1. Zn3InAlO6 (space group R3m): r²SCAN volume 11.4 Å³/atom
2. Ba2Pb(TeO3)3 (space group P3): r²SCAN+rVV10 magnetic moment 0.00 μB/atom
3. CoSnNb2O8 (space group C2/m): r²SCAN+U (remark: without LO-TO splitting) highest zone-center phonon 807 cm-1
4. tetragonal Cu2S, temperature: 300: derived from AMSET without the carriers' screening of phonons (r²SCAN's bands fitted to HSE06's, with spin-orbit coupling), and from the phonons' Boltzmann equation (r²SCAN) peak figure of merit with holes at 600 K for the lattice scaled from 300 K 1.67